Task: estimate the WC result for hcp Cu.
Answer: density of states within about 0.2 eV of the Fermi level 0.323 states/eV per atom and mean Fermi velocity 10.00 10⁵ m/s